Calculated properties

SrLaSi3 (Cmcm) | r²SCAN, from the optical spectrum | Drude plasma energy ħω_p: 3.22 eV
Au1 Mg2 Sn2 (P4̄m2), wavelength: 633, thickness: 10 | PBEsol, from the optical spectrum | Drude plasma energy ħω_p: 5.73 eV
Au1 P1 Sn2 (R3̄m) | r²SCAN+rVV10, from the optical spectrum | Drude plasma energy ħω_p: 7.38 eV
Hf1 Li1 Rh2 (Fm3̄m) | r²SCAN, from the optical spectrum | Drude plasma energy ħω_p: 5.65 eV
Ca1 Ge3 Sb3 Te1 (P4/mmm) | r²SCAN, from the optical spectrum | Drude plasma energy ħω_p: 6.40 eV
Ca1 Pd1 Sn1 (F4̄3m) | r²SCAN, from the optical spectrum | Drude plasma energy ħω_p: 5.27 eV
Ba1 In4 (I4/mmm) | r²SCAN, from the optical spectrum | Drude plasma energy ħω_p: 4.02 eV
antifluorite Rh₂As | r²SCAN, from the optical spectrum | Drude plasma energy ħω_p: 6.31 eV
Al1 B8 Nb1 Ta2 (P6/mmm) | r²SCAN, from the optical spectrum | Drude plasma energy ħω_p: 5.95 eV
YRuP (P4/nmm), wavelength: 450, thickness: 10 | PBEsol, from the optical spectrum | Drude plasma energy ħω_p: 3.06 eV
Bi2 C1 Zr2 (R3̄m) | r²SCAN+rVV10, from the optical spectrum | Drude plasma energy ħω_p: 5.40 eV
Li5Hg2Bi5 (P4mm) | r²SCAN+rVV10, from the optical spectrum | Drude plasma energy ħω_p: 6.75 eV
Mg2AlSi3 (P4/mmm) | r²SCAN, from the optical spectrum | Drude plasma energy ħω_p: 10.03 eV
C22 Cd5 Nb22 (I4/mmm) | r²SCAN, from the optical spectrum | Drude plasma energy ħω_p: 5.73 eV
MgPt2Ga2Ge (P-4m2) | r²SCAN, from the optical spectrum | Drude plasma energy ħω_p: 6.62 eV
SrMg2Hg (Cmcm) | r²SCAN, from the optical spectrum | Drude plasma energy ħω_p: 4.17 eV